Within DFT-r2SCAN, YScN2 (space group C2/m) is found to have a ΔHf of -2.06 eV/atom.
Within DFT-HSE06, CsCl-type calcium monotelluride is found to have a ΔHf of -1.50 eV/atom. Measurements on CaTe (Fm-3m) find a formation enthalpy of -272.1 kJ/mol.
Within MACE-MPA-0+D3(BJ) (machine-learned potential), La3Y2LuO9 (space group P3m1, trigonal) is found to have a ΔHf of -3.69 eV/atom.
Ca2MgZnN (space group P4/mmm, tetragonal) was studied in optB86b-vdW, where its ΔHf equals -0.56 eV/atom.